| Compound | Symmetry | System | Theory | Remark | Result |
|---|---|---|---|---|---|
| trigonal WSnS2Se2 | P-3m1 | with the lattice vectors of VSnS2Se2 | LDA | - | density of electronic states g(E) within roughly 0.2 eV on either side of the Fermi level 0.263 states/eV per atom |
| rhombohedral titanium tantalum zinc carbide TiTaZnC | R3m | - | HSE06 | - | density of electronic states g(E) within roughly 0.2 eV on either side of the Fermi level 0.453 states/eV per atom; mean carrier speed at the Fermi energy 4.142 10⁵ m/s |
| hexagonal barium platinum antimonide BaPtSb | P-6m2 | - | rSCAN | - | density of electronic states g(E) within roughly 0.2 eV on either side of the Fermi level 0.643 states/eV per atom; mean carrier speed at the Fermi energy 4.688 10⁵ m/s |
| hexagonal Zr6BSi2 | P-62m | with the lattice vectors of Ti6BSi2 | LDA | - | density of electronic states g(E) within roughly 0.2 eV on either side of the Fermi level 0.826 states/eV per atom |
| CaNiZnAl2 | I4mm | on the lattice of SrNiZnAl2 | HSE06 | - | density of electronic states g(E) within roughly 0.2 eV on either side of the Fermi level 0.457 states/eV per atom |
| Nb2V4N3 | C2 | - | r2SCAN | - | density of electronic states g(E) within roughly 0.2 eV on either side of the Fermi level 0.512 states/eV per atom |
| TbRu2B2 | I4/mmm | on the lattice of TbFe2B2 | HSE06 | - | density of electronic states g(E) within roughly 0.2 eV on either side of the Fermi level 0.783 states/eV per atom; spin polarization near the Fermi level -44.91 %; largest atomic spin magnetic moment 6.264 μB |
| tetragonal Ti2Ru3Ga intermetallic | P4/mmm | - | LDA | doubtful | density of electronic states g(E) within roughly 0.2 eV on either side of the Fermi level 0.462 states/eV per atom |
| hexagonal cobalt monoboride | P63/mmc | with the lattice vectors of IrB | mBEEF | - | density of electronic states g(E) within roughly 0.2 eV on either side of the Fermi level 0.786 states/eV per atom; mean carrier speed at the Fermi energy 2.910 10⁵ m/s; spin polarization near the Fermi level -3.31 %; largest atomic spin magnetic moment 0.963 μB |
| rhombohedral Au2SiSb | R-3m | - | r2SCAN | - | density of electronic states g(E) within roughly 0.2 eV on either side of the Fermi level 0.384 states/eV per atom; mean carrier speed at the Fermi energy 11.10 10⁵ m/s; free-carrier plasma energy averaged over all directions 8.613 eV; intraband plasma energy for polarisation parallel to the basal plane 8.898 eV; ħω_p,c 8.013 eV; direction-averaged ρλ 8.473 10⁻¹⁶ Ω m² |
| orthorhombic SrCaPt2Zn intermetallic | Imm2 | - | MS-PBEl | - | density of electronic states g(E) within roughly 0.2 eV on either side of the Fermi level 0.417 states/eV per atom |
| tetragonal ZrTa2Nb3 intermetallic | P4/mmm | - | HSE03 | - | density of electronic states g(E) within roughly 0.2 eV on either side of the Fermi level 1.316 states/eV per atom |
| orthorhombic Pt5IrGe2Si | Amm2 | - | r2SCAN | - | density of electronic states g(E) within roughly 0.2 eV on either side of the Fermi level 0.268 states/eV per atom |
| ZrNb3C2N2 | Pmmm | - | HSE06 | - | density of electronic states g(E) within roughly 0.2 eV on either side of the Fermi level 0.328 states/eV per atom |
| orthorhombic YRuAl2 intermetallic | Cmcm | - | optB86b-vdW | - | density of electronic states g(E) within roughly 0.2 eV on either side of the Fermi level 0.708 states/eV per atom |
| tetragonal LaCu4Zn2 intermetallic | I4/mmm | - | HSE12+SOC | - | density of electronic states g(E) within roughly 0.2 eV on either side of the Fermi level 0.349 states/eV per atom |
| tetragonal strontium ruthenium phosphide SrRuP | P4/nmm | - | GAM | - | density of electronic states g(E) within roughly 0.2 eV on either side of the Fermi level 0.518 states/eV per atom |
| tetragonal hafnium silicide Hf3Si2 | P4/mbm | -1% (110) biaxial strain | AM05 | - | density of electronic states g(E) within roughly 0.2 eV on either side of the Fermi level 0.686 states/eV per atom; strain energy E_s 3.292 meV per atom; average in-plane normal stress (+ tensile, − compressive) -2.952 GPa |
| tetragonal Ni2CuSn intermetallic | I4/mmm | -2% (001) biaxial strain | LDA+SOC | - | density of electronic states g(E) within roughly 0.2 eV on either side of the Fermi level 0.502 states/eV per atom; mean carrier speed at the Fermi energy 5.524 10⁵ m/s |
| triclinic TaN2F4 | P-1 | -3% [001] uniaxial strain | LDA | - | density of electronic states g(E) within roughly 0.2 eV on either side of the Fermi level 0.662 states/eV per atom |
| cubic TiNbRu2 intermetallic | Fm-3m | - | WC+SOC | doubtful | density of electronic states g(E) within roughly 0.2 eV on either side of the Fermi level 0.959 states/eV per atom |
| tetragonal LiZn2GaPb intermetallic | I-4m2 | with the lattice vectors of LiZn2GaAl | AM05 | - | density of electronic states g(E) within roughly 0.2 eV on either side of the Fermi level 0.179 states/eV per atom |
| tetragonal magnesium mercury oxide MgHg3O4 | I4/mmm | - | rev-vdW-DF2 | - | density of electronic states g(E) within roughly 0.2 eV on either side of the Fermi level 0.100 states/eV per atom |
| rhombohedral Ca2Rh3Zn intermetallic | R-3m | - | MS-B86bl | - | density of electronic states g(E) within roughly 0.2 eV on either side of the Fermi level 0.878 states/eV per atom |